Calculated properties

formula & space group & method & remark & total magnetic moment per atom [Bohr magnetons per atom] \\
\hline
Al2VO4(PO4) & C2 & HSE06 & - & 0.00 \\
Nb2Mo2O11 & C2/m & r²SCAN & - & 0.00 \\
CuOsRu$_2$ & P$\bar{6}$m2, #187 & r²SCAN & - & 0.00 \\
Ni$_2$LiKO$_4$ & C2/m, #12 & r²SCAN & the magnetic order is undecided & 0.25 \\
Ni$_2$YB$_2$ & C2/c, #15 & r2SCAN+rVV10 & - & 0.00 \\
ReZrSi & P$\bar{6}$2m, #189 & r²SCAN & - & 0.00 \\
AlLiSiS$_4$ & I$\bar{4}$, #82 & HSEsol & - & 0.00 \\
RbAgCdSe2 & I-4m2 & r2SCAN+rVV10 & - & 0.00 \\
KAlS2 & P212121 & r2SCAN+rVV10 & - & 0.00 \\
Cu2GeS3 & P31 & r²SCAN & - & 0.00 \\
TlMn$_2$AsTe & P3m1, #156 & r2SCAN+rVV10 & - & 0.00 \\
Au$_3$PtMg$_2$ & P4/mmm, #123 & r²SCAN & - & 0.00 \\